DFT results

DFT (PBE) predicts that the (110) surface of CoNiCu (space group #107) (slab thickness = 7.0 Å) has an electronic DOS in a window of about ±0.2 eV centered on the Fermi energy of 1.062 states/eV per atom, a spin polarization near the Fermi level of -65.62 % and a maximum local spin moment of 1.882 μB. DFT (PBE) predicts that the (110) surface of W2Mo5 (space group C2/m) (13.0 Å film) has an electronic DOS in a window of about ±0.2 eV centered on the Fermi energy of 0.737 states/eV per atom. DFT (PBEsol) gives the (010) surface of TaNb$_2$N$_3$ (space group #8) (slab thickness = 5.9 Å) an electronic DOS in a window of about ±0.2 eV centered on the Fermi energy of 0.612 states/eV per atom. DFT (PBE) gives the (100) surface of TiTa (space group #65) (slab thickness = 9.7 Å) an electronic DOS in a window of about ±0.2 eV centered on the Fermi energy of 1.525 states/eV per atom.